First-principles data

* orthorhombic MoRe2B in Cmcm: PBEsol mass per unit volume 16.04 g cm⁻³, Fermi-level density of states 0.44 per eV per atom
* orthorhombic Zn8In2O11 in Immm: r²SCAN mass per unit volume 6.21 g cm⁻³, signed distance to the hull of all other phases (positive above) 88 meV/atom, cohesive energy of the solid 3.88 eV/atom
* hexagonal Hf3Pb2C2 in P-6m2: r²SCAN mass per unit volume 12.47 g cm⁻³, signed distance to the hull of all other phases (positive above) 13 meV/atom, cohesive energy of the solid 6.45 eV/atom, Fermi-level density of states 0.24 per eV per atom
* tetragonal Cs2CoAl4Si2 in I4/mmm: r²SCAN+rVV10 mass per unit volume 3.89 g cm⁻³, signed distance to the hull of all other phases (positive above) 109 meV/atom, cohesive energy of the solid 3.60 eV/atom, Fermi-level density of states 0.12 per eV per atom
* InB4O6 in R-3: r²SCAN mass per unit volume 3.12 g cm⁻³, signed distance to the hull of all other phases (positive above) 121 meV/atom, cohesive energy of the solid 6.21 eV/atom
* monoclinic Li2Ba2SrCaSi2N6 in Cc: r²SCAN mass per unit volume 4.22 g cm⁻³, signed distance to the hull of all other phases (positive above) 44 meV/atom, cohesive energy of the solid 4.59 eV/atom
* Bi7Cu8Ga(P2Se6)8 in C2: HSE06+D3 mass per unit volume 5.68 g cm⁻³
* trigonal Ti3Sn2C2 in P-3m1: r²SCAN mass per unit volume 6.39 g cm⁻³, cohesive energy of the solid 5.82 eV/atom, Fermi-level density of states 0.199 per eV per atom
* orthorhombic Al5Sb3Te3 in I212121: r²SCAN+rVV10 mass per unit volume 4.38 g cm⁻³, signed distance to the hull of all other phases (positive above) 5 meV/atom, cohesive energy of the solid 3.51 eV/atom
* rhombohedral MgNiO3 in R-3: r²SCAN+rVV10 mass per unit volume 4.73 g cm⁻³, signed distance to the hull of all other phases (positive above) 11 meV/atom, cohesive energy of the solid 4.84 eV/atom
* monoclinic Ge3TeO9 in P21/c: r²SCAN mass per unit volume 4.06 g cm⁻³, cohesive energy of the solid 4.51 eV/atom
* tetragonal BiAl2SbO6 in P-4: r²SCAN mass per unit volume 6.33 g cm⁻³, cohesive energy of the solid 5.21 eV/atom
* tetragonal Fe13O20 in I41/a: r²SCAN+U mass per unit volume 4.77 g cm⁻³, Fermi-level density of states 0.308 per eV per atom
* monoclinic BaCu2O4 in C2/m: r²SCAN mass per unit volume 4.96 g cm⁻³, signed distance to the hull of all other phases (positive above) 42 meV/atom, cohesive energy of the solid 4.43 eV/atom
* monoclinic Rb6AlSb3 in P21/m: r²SCAN+rVV10 mass per unit volume 3.79 g cm⁻³, signed distance to the hull of all other phases (positive above) -37 meV/atom, cohesive energy of the solid 2.28 eV/atom
* pyrochlore yttrium dititanate: r²SCAN mass per unit volume 4.98 g cm⁻³, signed distance to the hull of all other phases (positive above) 9 meV/atom, cohesive energy of the solid 7.05 eV/atom [observed: density = 5.03 g/cm³ (pyrochlore, directly measured density)]
* orthorhombic Nb2SiP2 in Pmmn: r²SCAN mass per unit volume 5.91 g cm⁻³, signed distance to the hull of all other phases (positive above) 21 meV/atom, cohesive energy of the solid 5.72 eV/atom, Fermi-level density of states 0.24 per eV per atom
* monoclinic Sr2SiAs2TeO12 in C2/m: HSE06 mass per unit volume 4.92 g cm⁻³, signed distance to the hull of all other phases (positive above) 25 meV/atom
* monoclinic V2W2O11 in C2/m: r²SCAN mass per unit volume 5.42 g cm⁻³, signed distance to the hull of all other phases (positive above) 23 meV/atom, cohesive energy of the solid 6.14 eV/atom
* monoclinic nickel diphosphide: r²SCAN mass per unit volume 4.55 g cm⁻³, signed distance to the hull of all other phases (positive above) 20 meV/atom, cohesive energy of the solid 4.22 eV/atom [observed: density = 4.62 g/cm³]
* trigonal Li2BeC6H3 in P-3c1: r²SCAN+rVV10 mass per unit volume 1.66 g cm⁻³, signed distance to the hull of all other phases (positive above) 156 meV/atom, cohesive energy of the solid 5.10 eV/atom, Fermi-level density of states 0.14 per eV per atom
* cubic Pd2In3Sn in Pn-3m: r²SCAN mass per unit volume 8.54 g cm⁻³, signed distance to the hull of all other phases (positive above) 5 meV/atom, cohesive energy of the solid 3.56 eV/atom, Fermi-level density of states 0.35 per eV per atom
* double perovskite Ba2YReO6: r²SCAN mass per unit volume 7.28 g cm⁻³, signed distance to the hull of all other phases (positive above) -24 meV/atom, cohesive energy of the solid 6.20 eV/atom, Fermi-level density of states 0.40 per eV per atom
* trigonal Pm4O5Se in P-3m1: r²SCAN mass per unit volume 7.26 g cm⁻³, signed distance to the hull of all other phases (positive above) 16 meV/atom
* hexagonal ScCu3Al2 in P6/mmm: r²SCAN mass per unit volume 5.42 g cm⁻³, cohesive energy of the solid 4.16 eV/atom, Fermi-level density of states 0.437 per eV per atom
* orthorhombic Ce7Y2Pt2Pa2O24 in Imm2: r²SCAN mass per unit volume 8.12 g cm⁻³, signed distance to the hull of all other phases (positive above) 34 meV/atom, cohesive energy of the solid 6.90 eV/atom
* LiLa6Al3Se14 in P3: r²SCAN mass per unit volume 5.40 g cm⁻³, signed distance to the hull of all other phases (positive above) -2 meV/atom, cohesive energy of the solid 4.88 eV/atom
* Cs2Ca6Au2PbSb3 in P4mm: r²SCAN+rVV10 mass per unit volume 5.32 g cm⁻³, signed distance to the hull of all other phases (positive above) 41 meV/atom, cohesive energy of the solid 3.35 eV/atom, Fermi-level density of states 0.10 per eV per atom
* monoclinic Cs3Al11O18 in P21/m: r²SCAN+rVV10 mass per unit volume 4.13 g cm⁻³, signed distance to the hull of all other phases (positive above) 44 meV/atom, cohesive energy of the solid 6.09 eV/atom
* monoclinic Rb3Ti8N12 in P2/m: r²SCAN mass per unit volume 4.56 g cm⁻³, cohesive energy of the solid 5.61 eV/atom, Fermi-level density of states 0.262 per eV per atom
* ZnOsO4 in Cmmm: r²SCAN mass per unit volume 8.22 g cm⁻³, signed distance to the hull of all other phases (positive above) 14 meV/atom, cohesive energy of the solid 4.74 eV/atom
* monoclinic Ta3W5Mo4 in C2/m: r²SCAN mass per unit volume 15.73 g cm⁻³, signed distance to the hull of all other phases (positive above) 10 meV/atom, cohesive energy of the solid 7.31 eV/atom, Fermi-level density of states 0.35 per eV per atom